DFT results

With HSE06, we obtain for rhombohedral ordered Mg₀.₈Hg₀.₂S [R-3m, No. 166] an absorption edge at α = 10 μm⁻¹ of 3.577 eV, a reflectance (589 nm) of 19.56 %, a 589 nm refractive index of 2.586, a k (589 nm) of 0.000, a 193 nm refractive index of 3.267 and a k (193 nm) of 1.499. Calculations on tetragonal CaSnN₂ [P4/nmm, No. 129] with HSE06 yield an absorption edge at α = 10 μm⁻¹ of 3.412 eV, a reflectance (589 nm) of 17.51 %, a 589 nm refractive index of 2.439, a k (589 nm) of 0.000, a 193 nm refractive index of 2.322 and a k (193 nm) of 1.134. Calculations on cubic germanium tetrafluoride (GeF₄) [I-43m, No. 217] (P = 1 GPa) with mBJ yield an absorption edge at α = 10 μm⁻¹ of 10.07 eV, a reflectance (589 nm) of 1.383 %, a 589 nm refractive index of 1.267, a k (589 nm) of 0.000, a 193 nm refractive index of 1.307 and a k (193 nm) of 0.000. Calculations on Ca2AlBiO6 [R3] with HSE06 yield an absorption edge at α = 10 μm⁻¹ of 3.484 eV, a reflectance (589 nm) of 14.55 %, a 589 nm refractive index of 2.233, a k (589 nm) of 0.000, a 193 nm refractive index of 2.054 and a k (193 nm) of 0.183. With HSE06, we obtain for trigonal HfSn₂PtS₈ [P3m1, No. 156] (+1.2% isotropic strain within the (0001) plane) an absorption edge at α = 10 μm⁻¹ of 2.451 eV, a reflectance (589 nm) of 29.69 %, a 589 nm refractive index of 3.394, a k (589 nm) of 0.027, a 193 nm refractive index of 2.629 and a k (193 nm) of 1.862. With SOGGA, we obtain for monoclinic zinc metavanadate (ZnV₂O₆) [C2, No. 5] an absorption edge at α = 10 μm⁻¹ of 2.966 eV, a reflectance (589 nm) of 19.92 %, a 589 nm refractive index of 2.612, a k (589 nm) of 0.000, a 193 nm refractive index of 1.571 and a k (193 nm) of 1.641. With mTASK, we obtain for orthorhombic boron monoselenide (BSe) [Fmm2, No. 42] an absorption edge at α = 10 μm⁻¹ of 4.547 eV, a reflectance (589 nm) of 18.16 %, a 589 nm refractive index of 2.485, a k (589 nm) of 0.000, a 193 nm refractive index of 3.903 and a k (193 nm) of 1.216. Calculations on skippenite (Bi₂Se₂Te) with LDA yield an absorption edge at α = 10 μm⁻¹ of 1.203 eV, a reflectance (589 nm) of 62.56 %, a 589 nm refractive index of 5.434, a k (589 nm) of 4.082, a 193 nm refractive index of 1.035 and a k (193 nm) of 1.206.